Simulation summary

Within r2SCAN+rVV10, orthorhombic NiRbO2 in Pmmn is found to have a ρ of 4.93 g/cm³, an energy relative to competing phases of 171 meV/atom and a cohesive energy per atom of 4.06 eV per atom. RaSnSe2 in Cm was studied in vdW-DF-cx, where its ρ equals 6.54 g/cm³ and its energy relative to competing phases equals -4 meV/atom. trigonal Hf2NCl2 in P-3m1 was studied in r2SCAN+rVV10, where its ρ equals 8.49 g/cm³, its energy relative to competing phases equals 68 meV/atom, its cohesive energy per atom equals 6.04 eV per atom and its total DOS at the Fermi energy equals 0.20 per eV per atom. tetragonal Pt2LiB2 in I4/mmm was studied in DFT (r2SCAN), where its ρ equals 11.87 g/cm³, its energy relative to competing phases equals 48 meV/atom, its cohesive energy per atom equals 5.46 eV per atom and its total DOS at the Fermi energy equals 0.42 per eV per atom.